B3LYP-D4/C-PCM predicts that transition state 3 of the SiF3-OSi(OH)3 + HF2⁻ reaction in water (Si–O scission pathway, cluster model of SiO2) (no further explicit waters, etchant at 1 mol/L, associative path; at this point: Si-O breaks) has an internuclear distance of the scissile Si–O bond to the leaving group of 3.041 Å and an abs(ν_imag) of 54 cm-1.
HSE06 on r2SCAN geometries predicts that an O atom (bonded to 3 In and 1 Ga; to 2 In and 1 Ga without the defect; 3.97 Å from the defect) at an O vacancy (charge +2; the missing O was bonded to 3 In and 1 Ga; nearest metals In at 2.4 Å, Ga at 2.5 Å, In at 2.5 Å, In at 2.6 Å and Ga at 3.3 Å) in a-InGaO (In:Ga = 2:1) (remark: such values missed their lab check; a learned potential made the glass; includes a lasting rearrangement of the glass) has a nuclear quadrupole coupling constant C_Q of ¹⁷O of -1.35 MHz.
LAK on r2SCAN geometries gives a Zn atom (bonded to 5 O at 1.91 to 2.49 Å) in a-In–Ga–Zn–O with cation ratio In:Ga:Zn = 3:1:1 (undefected host, quenched structure no. 8) (remark: such values missed their lab check; a learned potential made the glass) a ⁶⁷Zn quadrupole coupling constant (C_Q) of -18.6 MHz.
LC-ωPBE-D3(BJ)/SMD//B3LYP-D4 gives the aqueous cleavage of the Si-O bond of Si(OH)3-OH by water (6 further explicit waters, in pure water, an alternative to the lowest path found, associative path) (remark: this method missed its lab check) a ΔG‡(25 °C, largest rise from reactants or any earlier minimum) of 79.1 kJ/mol.
r2SCAN meta-GGA gives Ru substituting for Co at the coincidence interface of Si-terminated CoSi2(111) with N-terminated WC-type TaN(0001) (most stable site, one solute atom per 0.86 nm², matched at 7:12 surface cells, rotated by 10.9°, TaN strained by -2.2% and -2.2%) (remark: an idealized interface, with no sites tried inside the TaN; a lower structure may exist; the clean interface may be only metastable) a closest Ru-N separation at the solute atom of 2.21 Å, a closest Ru-Si separation at the solute atom of 2.34 Å, a Bader charge of the Ru solute of -0.70 e and a Voronoi volume of the Ru solute of 11.7 Å³.
ωB97X-D3(BJ) gives the gas-phase formation of Ni(CH2CHCH2)I and CH3CHCH2 from Ni(CH2CHCH2)2 and HI by protonolysis an activation entropy ΔS‡ at 298 K and 1 bar for the singlet pathway from isolated reactants of -139.3 J/(mol K) and a zero-point energy correction to the activation enthalpy from separated reactants (singlet pathway) of 4.0 kJ/mol.
ωB97M-V//r2SCAN+rVV10 gives the reaction GaCl2* + H* → GaCl* + HCl(g) (elimination from an adsorbed fragment; the group's Cl leaves with the other site's H) at two bonded surface atoms (Ga-H and N-GaCl2) on otherwise clean GaN(10-10) (1.32 nm² cell) (remark: not checked against measurements; the surface rearranged as it relaxed) a ΔE_rxn (separated products) of 1.50 eV.
RPBE on rescaled r2SCAN geometries gives a freestanding 0.44-nm-diameter nanowire oriented along the [0001] direction of Pd2Al3 [P-3m1] (5 atoms per unit cell, composition Al3Pd2) a N(E_F) of 0.322 states/(eV atom).
PBEsol on HSE06 geometries gives Fe on Y's site in cubic Y2O3 [Ia-3] (charge +1, spin 2, on the Y site with 6 O at a mean 2.28 Å, about Ci symmetry, nucleus: Y with 6 O at 2.23 to 2.33 Å, 4.01 Å from the atom with the most spin, mean of 2 alike) a Voronoi spin population of the atom of 0.004 electrons.
r2SCAN+rVV10 predicts that the band of the antisymmetric Al-O stretch of OH bonded to three Al (7 modes per cell) on chlorinated α-Al2O3(0001), with 5.1 terminal Cl and 5.1 bridging OH per nm² (1.4 nm² cell) (remark: not checked against measurements) has an IR intensity per cell with the field normal to the surface of 96 km/mol.
rev-vdW-DF2 gives the band of the skeletal bend at C bonded to three C and Pt (mixed with the skeletal bend at Pt bonded to seven C and two Ru; skeletal bend at CH bonded to two C and Pt; the lower in wavenumber of 2 such; one mode per cell) at the reacting site after the step Pt(MeCp)Me3 → Pt(MeCp)Me2* + Me* on p(2×2)-O on Ru(0001) at a quarter monolayer in hcp hollows (cell covering 1.0 square nanometres) (remark: not checked against measurements; the product may have lower forms) an IR intensity per cell with the field normal to the surface of 0.3 km/mol.
r2SCAN meta-GGA gives an O atom (bonded to 1 In and 3 Zn; 3.65 Å from the defect) at an O vacancy holding one H (charge -1; as H on metal; the missing O was bonded to 1 In and 3 Zn; nearest metals Zn at 1.6 Å, Zn at 1.9 Å, In at 2.1 Å, Zn at 2.5 Å and Zn at 3.1 Å) in a-InZnO (In:Zn = 1:5) (remark: not checked against measurements; a learned potential made the glass; it may ionize in a larger cell; metals trap two of the electrons, and in HSE06 such forms are almost never as stable as charge +1; without the cell's charged background, about 0.2 eV higher per unit of positive charge; with the core hole its sign may differ) an initial-state oxygen 1s core-electron binding energy minus its mean value in the film without defects of 0.48 eV and an initial-state O 1s core-level binding energy shift relative to the same atom in the defect-free structure of -0.07 eV.
r2SCAN on HSE06 geometries predicts that a Ta-for-Ga substitution (TaGa) in beta-Ga2O3 (S = 1/2 center of charge +1 and roughly Cs symmetry, on the Ga site coordinated by 6 O at 2.00 Å on average) (remark: sensitive to the k-mesh) has a total spin population on the Ga atoms of 0.08 electrons, a total spin population on the O atoms of 0.24 electrons and a total spin population on the Ta atoms of 0.67 electrons.
HSE06 hybrid DFT gives Sr on La's site next to interstitial H in rhombohedral LaAlO3 [R-3c] (in its lowest form at each charge) (remark: rough, as the host's stress is far from linear; depends on the cell's size; not checked against measurements) a defect relaxation volume for q = 0 of 3.1 Å³, a slope of the defect formation energy versus biaxial strain in the (001) plane (tensile positive) for charge state 0 of 111 meV/%, a strain derivative of the defect formation energy for uniaxial stress along [100] (tensile strain positive), charge state 0, minimum over defect orientations of -2 meV/% and a rate of change of the formation energy with uniaxial-stress tensile strain along [100], q = 0, highest value over orientations of 46 meV/%.
optB86b-vdW on r2SCAN geometries predicts that vacancy-mediated migration of Zn in Ti2N [P42/mnm] (substitutional on the Ti site, paired with V_Ti) (remark: the same calculation in r2SCAN missed its lab check) has an activation energy of diffusion at a fixed vacancy concentration of 1.83 eV.
PBE0-D3(BJ)/SMD//B3LYP-D4 predicts that the aqueous reaction H15FSi10 (SMILES F[SiH]1[SiH]2[SiH2][SiH]3[SiH2][SiH]([SiH2]2)[SiH2][SiH]1[SiH2]3) + HOCl → HCl + H15FOSi10 (SMILES F[SiH]1O[SiH]2[SiH2][SiH]3[SiH2][SiH]([SiH2]2)[SiH2][SiH]1[SiH2]3) (1 M undissociated species in pure water, implicit solvent only) (remark: checked against only a few measurements) has a ΔG of reaction (25 °C) of -390.7 kJ/mol.